Simulation summary

compound	system	method	remark	result
bare Ir(111)	ordered monolayer of the sulfonic acid C4H10O3S (R-SO3H → RSO3* + ½ H2, R = butyl), 4.49 molecules per nm², 2 per cell	r2SCAN+rVV10 on rev-vdW-DF2 geometries	this kind of calculation missed its lab check; such changes were mostly too negative	overlayer-induced change in work function ΔW -1.64 eV
bare Ta(110)	ordered monolayer of the thiol C18H38S (R-SH → RS* + ½ H2, R = octadecyl), 4.35 molecules per nm², 1 per cell	BEEF-vdW on rev-vdW-DF2 geometries	this kind of calculation missed its lab check; such changes were mostly too negative	overlayer-induced change in work function ΔW -2.35 eV
unfunctionalized TiN(100)	ordered monolayer of the sulfonic acid C10H5F17O3S (R-SO3H → RSO3* + ½ H2, R = 1H,1H,2H,2H-perfluorodecyl), 3.2 molecules per nm², 2 per cell	r2SCAN+rVV10 on rev-vdW-DF2 geometries	this kind of calculation missed its lab check; such changes were mostly too negative	overlayer-induced change in work function ΔW 2.30 eV
unfunctionalized NiAl(110)	ordered monolayer of the carboxylic acid C13H23F3O2 (R-COOH → RCOO* + ½ H2, R = 12,12,12-trifluorododecyl), 2.89 molecules per nm², 1 per cell	r2SCAN+rVV10 on rev-vdW-DF2 geometries	this kind of calculation missed its lab check; such changes were mostly too negative	overlayer-induced change in work function ΔW -1.19 eV
bare tetragonal SrTiO3(001), SrO-ended	ordered monolayer of the thiol C4H10S (R-SH → RS* + H*, R = butyl, H* on a surface anion), 3.3 molecules per nm², 1 per cell	r2SCAN+rVV10 on rev-vdW-DF2 geometries	this kind of calculation missed its lab check; such changes were mostly too negative	work function shift relative to the uncoated surface, from the vacuum potential step in the absence of band bending 2.37 eV
clean rutile SnO2 (110) surface	ordered monolayer of the amine C18H39N (R-NH2 → RNH2*, R = octadecyl), 4.66 molecules per nm², 2 per cell	rev-vdW-DF2	this kind of calculation missed its lab check; sensitive to the slab's thickness; such changes were mostly too negative; not every molecule is bonded to the surface	work function shift relative to the uncoated surface, from the vacuum potential step in the absence of band bending -2.20 eV
clean rutile GeO2 (110) surface	ordered monolayer of the carboxylic acid C7H6O2 (R-COOH → RCOO* + H*, R = phenyl, H* on a surface anion), 2.8 molecules per nm², 1 per cell	BEEF-vdW on rev-vdW-DF2 geometries	this kind of calculation missed its lab check; sensitive to the slab's thickness; such changes were mostly too negative	work function shift relative to the uncoated surface, from the vacuum potential step in the absence of band bending -2.99 eV
bare m-ZrO2(001) surface	ordered monolayer of the thiol C8H18S (R-SH → RS* + H*, R = octyl, H* on a surface anion), 2.48 molecules per nm², 2 per cell	BEEF-vdW on rev-vdW-DF2 geometries	this kind of calculation missed its lab check; such changes were mostly too negative; the surface may rebuild to a lower form; includes a rearrangement of the surface	work function shift relative to the uncoated surface, from the vacuum potential step in the absence of band bending -0.61 eV
Ni(111) (clean surface)	ordered monolayer of the alkyne C8H6 (R-C≡CH → RCC* + ½ H2, R = phenyl), 3.85 molecules per nm², 2 per cell	r2SCAN+rVV10 on rev-vdW-DF2 geometries	this kind of calculation missed its lab check; such changes were mostly too negative	overlayer-induced change in work function ΔW -1.13 eV
unfunctionalized GaN(10-10)	ordered monolayer of the thiol C11H25NS (R-SH → RS* + H*, R = 11-aminoundecyl, H* on a surface anion), 3.04 molecules per nm², 1 per cell	rev-vdW-DF2	this kind of calculation missed its lab check; such changes were mostly too negative	work function shift relative to the uncoated surface, from the vacuum potential step in the absence of band bending -0.99 eV
bare rutile TiO2(110)	ordered monolayer of the carboxylic acid C3H6O2 (R-COOH → RCOO* + H*, R = ethyl, H* on a surface anion), 5.23 molecules per nm², 2 per cell	r2SCAN+rVV10 on rev-vdW-DF2 geometries	this kind of calculation missed its lab check; sensitive to the slab's thickness; such changes were mostly too negative; not every molecule is bonded to the surface; protons moved, so the layer isn't quite the equation's product	work function shift relative to the uncoated surface, from the vacuum potential step in the absence of band bending -2.22 eV
bare WC(0001), ending in W	ordered monolayer of the carboxylic acid C9H18O2 (R-COOH → RCOO* + ½ H2, R = octyl), 3.9 molecules per nm², 2 per cell	rev-vdW-DF2	this kind of calculation missed its lab check; such changes were mostly too negative; a carboxylate has bent over, and binds through its carbon too	overlayer-induced change in work function ΔW -1.37 eV
bare CoSi2(111), ending in a Si-Co-Si trilayer	ordered monolayer of the thiol C18H38S (R-SH → RS* + ½ H2, R = octadecyl), 5.47 molecules per nm², 2 per cell	optB88-vdW on rev-vdW-DF2 geometries	this kind of calculation missed its lab check; such changes were mostly too negative; noisy by about 0.05 eV	overlayer-induced change in work function ΔW -2.02 eV
Rh(111) (clean surface)	ordered monolayer of the phosphonic acid C18H39O3P (R-PO(OH)2 → RPO3H* + ½ H2, R = octadecyl), 4.02 molecules per nm², 1 per cell	rev-vdW-DF2	this kind of calculation missed its lab check; such changes were mostly too negative	overlayer-induced change in work function ΔW -1.83 eV
bare Al(111)	ordered monolayer of the phosphonic acid C6H7O3P (R-PO(OH)2 → RPO3* + H2, R = phenyl), 4.15 molecules per nm², 2 per cell	optB88-vdW on rev-vdW-DF2 geometries	this kind of calculation missed its lab check; such changes were mostly too negative; noisy by about 0.05 eV; a thicker slab binds a little more weakly	overlayer-induced change in work function ΔW -1.20 eV
Co(0001) (clean surface)	ordered monolayer of the carboxylic acid C12H25NO2 (R-COOH → RCOO* + ½ H2, R = 11-aminoundecyl), 3.81 molecules per nm², 1 per cell	BEEF-vdW on rev-vdW-DF2 geometries	this kind of calculation missed its lab check; such changes were mostly too negative	overlayer-induced change in work function ΔW -1.77 eV
bare Ga2O3(010) in its β phase	ordered monolayer of the phosphonic acid C12H27O3P (R-PO(OH)2 → RPO3H* + H*, R = dodecyl, H* on a surface anion), 4.37 molecules per nm², 3 per cell	r2SCAN+rVV10 on rev-vdW-DF2 geometries	this kind of calculation missed its lab check; such changes were mostly too negative; protons moved, so the layer isn't quite the equation's product	work function shift relative to the uncoated surface, from the vacuum potential step in the absence of band bending -0.86 eV
unfunctionalized AlN(10-10)	ordered monolayer of the amine C18H39N (R-NH2 → RNH2*, R = octadecyl), 4.32 molecules per nm², 2 per cell	rev-vdW-DF2	this kind of calculation missed its lab check; such changes were mostly too negative; protons moved, so the layer isn't quite the equation's product	work function shift relative to the uncoated surface, from the vacuum potential step in the absence of band bending -0.51 eV
Pt(111) (clean surface)	ordered monolayer of the thiol C11H25NS (R-SH → RS* + ½ H2, R = 11-aminoundecyl), 5 molecules per nm², 1 per cell	r2SCAN+rVV10 on rev-vdW-DF2 geometries	this kind of calculation missed its lab check; such changes were mostly too negative	overlayer-induced change in work function ΔW -2.83 eV
unfunctionalized RuAl(110)	ordered monolayer of the alkyne C8H6 (R-C≡CH → RCC* + ½ H2, R = phenyl), 3.99 molecules per nm², 2 per cell	BEEF-vdW on rev-vdW-DF2 geometries	this kind of calculation missed its lab check; r2SCAN+rVV10's magnetism here may be an artefact; such changes were mostly too negative	overlayer-induced change in work function ΔW -1.08 eV
uncoated hexagonal La2O3 (0001)	ordered monolayer of the amine C4H11N (R-NH2 → RNH2*, R = butyl), 4.99 molecules per nm², 2 per cell	BEEF-vdW on rev-vdW-DF2 geometries	this kind of calculation missed its lab check; such changes were mostly too negative	work function shift relative to the uncoated surface, from the vacuum potential step in the absence of band bending -1.47 eV
bare wurtzite ZnO(10-10)	ordered monolayer of the thiol C6H6S (R-SH → RS* + H*, R = phenyl, H* on a surface anion), 2.98 molecules per nm², 1 per cell	rev-vdW-DF2	this kind of calculation missed its lab check; such changes were mostly too negative	work function shift relative to the uncoated surface, from the vacuum potential step in the absence of band bending -0.68 eV
Mo(110) (clean surface)	ordered monolayer of the carboxylic acid C8H8O2 (R-COOH → RCOO* + ½ H2, R = benzyl), 4.77 molecules per nm², 2 per cell	optB88-vdW on rev-vdW-DF2 geometries	this kind of calculation missed its lab check; such changes were mostly too negative; noisy by about 0.05 eV; a carboxylate has bent over, and binds through its carbon too	overlayer-induced change in work function ΔW -0.65 eV
bare Ag(111)	ordered monolayer of the phosphonic acid C12H27O3P (R-PO(OH)2 → RPO3* + H2, R = dodecyl), 3.47 molecules per nm², 1 per cell	rev-vdW-DF2	this kind of calculation missed its lab check; such changes were mostly too negative	overlayer-induced change in work function ΔW 0.11 eV
bare m-HfO2(-111) surface	ordered monolayer of the thiol C6HF5S (R-SH → RS* + H*, R = pentafluorophenyl, H* on a surface anion), 3.44 molecules per nm², 3 per cell	r2SCAN+rVV10 on rev-vdW-DF2 geometries	this kind of calculation missed its lab check; such changes were mostly too negative; protons moved, so the layer isn't quite the equation's product	work function shift relative to the uncoated surface, from the vacuum potential step in the absence of band bending 0.44 eV
4H-SiC (0001) bearing a single OH on each uppermost Si atom	ordered monolayer of the silanetriol C11H26O4Si (O-H* + R-Si(OH)3 → O-Si(OH)2R* + H2O, R = 11-hydroxyundecyl), 4.88 molecules per nm², 2 per cell	r2SCAN+rVV10 on rev-vdW-DF2 geometries	this kind of calculation missed its lab check; on the hexagonally stacked one of this polytype's two terraces; such changes were mostly too negative; the silanes aren't cross-linked; the uncoated slab has two close forms, which differ in work function	work function shift relative to the uncoated surface, from the vacuum potential step in the absence of band bending 1.72 eV
bare α-Al2O3(1-102)	ordered monolayer of the sulfonic acid C4H10O3S (R-SO3H → RSO3* + H*, R = butyl, H* on a surface anion), 4.11 molecules per nm², 1 per cell	BEEF-vdW on rev-vdW-DF2 geometries	this kind of calculation missed its lab check; such changes were mostly too negative	work function shift relative to the uncoated surface, from the vacuum potential step in the absence of band bending -1.06 eV
bare Pd(111)	ordered monolayer of the thiol C4H10S (R-SH → RS* + ½ H2, R = butyl), 4.36 molecules per nm², 2 per cell	rev-vdW-DF2	this kind of calculation missed its lab check; r2SCAN+rVV10's magnetism here may be an artefact; such changes were mostly too negative	overlayer-induced change in work function ΔW -1.72 eV
H–Si(110) (one H on each surface Si)	ordered monolayer of the alkyne C20H38 (Si-H* + R-C≡CH → Si-CH=CHR*, R = octadecyl), 4.79 molecules per nm², 2 per cell	BEEF-vdW on rev-vdW-DF2 geometries	this kind of calculation missed its lab check; such changes were mostly too negative	work function shift relative to the uncoated surface, from the vacuum potential step in the absence of band bending -0.96 eV
bare Au(111)	ordered monolayer of the phosphonic acid C11H25O3P (R-PO(OH)2 → RPO3H* + ½ H2, R = undecyl), 3.43 molecules per nm², 1 per cell	rev-vdW-DF2	this kind of calculation missed its lab check; such changes were mostly too negative; without the herringbone reconstruction	overlayer-induced change in work function ΔW -0.75 eV
unfunctionalized TiC(100)	ordered monolayer of the phosphonic acid C6H7O3P (R-PO(OH)2 → RPO3H* + ½ H2, R = phenyl), 4.29 molecules per nm², 2 per cell	optB88-vdW on rev-vdW-DF2 geometries	this kind of calculation missed its lab check; such changes were mostly too negative; noisy by about 0.05 eV	overlayer-induced change in work function ΔW -0.49 eV